formula	system	method	remark	segregation energy at the most favorable site relative to the corresponding bulk NiAl site, negative if segregating [eV]
interstitial N at the Σ7 (321)[-111] symmetric tilt grain boundary in CsCl-type NiAl	boundary loaded with 1.09 solute atoms per nm²	GGA-PBEsol	not checked against measurements	-1.09